Simulation summary

HSE06 on r2SCAN geometries predicts that an O atom (bonded to 2 Ga and 2 Zn; 2.70 Å from the defect) at an O vacancy holding one H (charge +1; as H on metal; the missing O was bonded to 1 In and 3 Zn; nearest metals Zn at 1.9 Å, Zn at 1.9 Å, Zn at 2.3 Å, In at 2.4 Å and Ga at 3.6 Å) in amorphous phase of InGaZnO4 (270 K/ps quench) (remark: such values missed their lab check; a learned potential made the glass) has a quadrupole coupling C_Q of ¹⁷O of -2.71 MHz.